r2SCAN, for the best-conducting or the mean polarisation run on nisbite (NiSb2) finished: ħω_p of the lowest plasmon (most conductive polarisation or polarisation average) = 17.15 eV
PBEsol, for the best-conducting or the mean polarisation run on Li2PdGe (space group No. 216), wavelength: 633, thickness: 10 finished: ħω_p of the lowest plasmon (most conductive polarisation or polarisation average) = 2.78 eV
r2SCAN+rVV10, for the best-conducting or the mean polarisation run on CaGeN (space group No. 129), wavelength: 550, thickness: 20 finished: ħω_p of the lowest plasmon (most conductive polarisation or polarisation average) = 2.88 eV
r2SCAN+rVV10, for the best-conducting or the mean polarisation run on BaNb4O6 (space group P4/mmm) finished: ħω_p of the lowest plasmon (most conductive polarisation or polarisation average) = 13.46 eV
r2SCAN, for the best-conducting or the mean polarisation run on SrPtIn4 (space group Cmcm) finished: ħω_p of the lowest plasmon (most conductive polarisation or polarisation average) = 11.41 eV
PBEsol, for the best-conducting or the mean polarisation run on Zr2CdTe (space group No. 225), wavelength: 633, thickness: 10 finished: ħω_p of the lowest plasmon (most conductive polarisation or polarisation average) = 16.41 eV
PBEsol, for the best-conducting or the mean polarisation run on YMg5Pt (space group No. 123), wavelength: 633, thickness: 10 finished: ħω_p of the lowest plasmon (most conductive polarisation or polarisation average) = 11.57 eV
PBEsol, for the best-conducting or the mean polarisation run on BaPtP (space group No. 187), wavelength: 633, thickness: 10 finished: ħω_p of the lowest plasmon (most conductive polarisation or polarisation average) = 11.84 eV, photon energy at which the interband ε_2 reaches 1 for the best-conducting or the mean polarization = 0.71 eV